Computed values

Compound; Case; Theory; Remark; Shift in electron barrier height (positive if the EWF increases) [eV]
O vacancy in a stack of monoclinic HfO2(010) sandwiched between TiN(001) electrodes; within the monoclinic HfO2 layer, d = 4.4 Å from the electrode's outermost plane, interface 2, 4 Hf neighbours, 9.4×10¹³ cm^-2; r2SCAN; "one site in one model; only its sign was checked against measurements"; 0.02
N substituting for O in a stack of orthorhombic Hf0.5Zr0.5O2 sandwiched between TiN(111) electrodes; distance to the outermost electrode plane 1.1 Å, interface 1, neighbours: 3 Ti, 1 Zr, sheet density 6.3×10¹³ cm⁻²; LAK; "one site in one model; the oxide holds a little charge at the Fermi level; only its sign was checked against measurements"; -0.01
Ti_Si in an amorphous-SiO2 stack between TiN(001) electrodes carrying 1.7×10¹⁴ additional O per cm²; distance to the outermost electrode plane 2.1 Å, interface 1, neighbours: 1 N, 3 O, sheet density 8.6×10¹³ cm⁻²; LAK; "one site in one model; only its sign was checked against measurements"; 0.25